DFT results

formula; symmetry; system; functional; result
C; Fd-3m; Si on C's site next to a vacancy of C, charge +1, spin 1/2, about C2h symmetry, nucleus: C with 3 C at 1.52 to 1.54 Å and 1 Si at 1.98 Å, with the most spin, mean of 2 alike; HSE06; "isotropic ¹³C hyperfine coupling a 71.5 MHz; axial ¹³C hyperfine coupling b (A∥ = a + 2b) 22.9 MHz; net spin on the atom (in its Voronoi cell) 0.196 electrons; net s spin on the atom (in its PAW sphere) 0.014 electrons; net p spin on the atom (in its PAW sphere) 0.123 electrons"
4H-silicon carbide; -; complex of a vanadium dopant on a Si site and F in an interstitial position, 4H polytype, charge +1, spin 1/2, on the quasi-cubic site of Si, about C1 symmetry, nucleus: C with 3 Si at 1.82 to 1.87 Å and 1 V at 1.99 Å, 1.99 Å from the atom with the most spin; DD-PBE0 on HSE06 geometries; "isotropic ¹³C hyperfine coupling a -9.91 MHz; axial ¹³C hyperfine coupling b (A∥ = a + 2b) 2.90 MHz; net spin on the atom (in its Voronoi cell) 0.008 electrons"